DFT results

H interstitial in amorphous SnO2, charge +1, H bonded to an O whose Sn neighbours lie at 2.08 and 2.18 Å, next O at 1.67 Å from the H / r2SCAN (remark: a learned potential made the glass; this method's wavenumbers just missed their lab check) / harmonic O-H stretch wavenumber 3104 cm-1 / O-H bond length 0.997 Å / Bader charge of H 0.64 e